Simulation summary

Task: estimate the r2SCAN meta-GGA result for Tl2VSCl5 (space group I4mm) (+3% biaxial strain in the (001) plane).
Answer: mean atomic volume 25.9 Å^3/atom

Q: What does DFT (PBEsol) give for Y2N (space group P63mc)?
A: The mean atomic volume is 20.3 Å^3/atom.